Simulation summary

The (010) surface of Ti3MoCo2Si3 [Amm2, No. 38] (5.4 Å thick film) was studied in DFT-r2SCAN, where its electronic density of states near the Fermi level (within about 0.2 eV) equals 0.617 states/eV per atom, its spin polarization around the Fermi energy equals 19.04 % and its maximum site-projected spin moment equals 1.581 μB. ZrTiCo2Ge2 [Cm, No. 8] was studied in DFT-r2SCAN, where its atomic volume equals 15 Å³ per atom. The (001) surface of Ni2SeTe2 [P-1, No. 2] (5.0 Å thick film) was studied in r2SCAN+rVV10 (remark: doubtful: it includes the strain energy of another functional's geometry), where its surface energy per unit area equals 0.4 J/m2. Within r2SCAN+rVV10, a neutral Mn-on-Cu antisite defect in MnCu2Ga [P4/mmm, No. 123] (32-atom supercell, elemental reference states) is found to have a ΔE_f of 0.1 eV.